With r2SCAN, we obtain for Ni substituting for Co (next to 12 Co) in Co3Zn in P-6m2 (16.7% Ni) a density of states within about 0.4 eV of the Fermi energy of 0.739 states/eV per atom, a spin polarization near EF of -61.64 %, a total magnetic moment per cell of 9.466 Bohr magnetons and a maximum atom-resolved spin moment of 1.938 Bohr magnetons.
Calculations on Sc2Mo2Cr7Co in No. 35 (closely spaced impurity pair) with TM yield a density of states within about 0.4 eV of the Fermi energy of 1.015 states/eV per atom.